* Ni5Al3 intermetallic (space group No. 65): r2SCAN, from the Fermi surface mean plasma frequency 4.08 eV
* SrBeSbH (space group P4/nmm): r2SCAN+rVV10 density 4.68 g/cm³, energy above competing phases 173 meV/atom, cohesive energy 3.31 eV/atom
* cesium copper selenide CsCuSe4 (space group No. 19): r2SCAN bulk modulus 15 GPa
* Cu2ZnSiTeSe3 (space group No. 8), substitutional Fe impurity at the Cu site (Fe_{Cu}): r2SCAN, against HSE06's band edges defect's donor level, below the conduction-band bottom 0.53 eV, defect's deepest level, from the nearer band edge 0.53 eV